DFT results

Q: What does DFT (PBEsol) give for Rh1 V1 [Cmmm, #65]?
A: The average DOS within approximately ±0.2 eV of the Fermi level is 0.813 states/eV per atom and the average Fermi velocity is 2.740 10⁵ m/s.

Q: What does r²SCAN+rVV10 give for Al4 Ni5 Sc1 [P4/mmm, #123]?
A: The average DOS within approximately ±0.2 eV of the Fermi level is 0.489 states/eV per atom.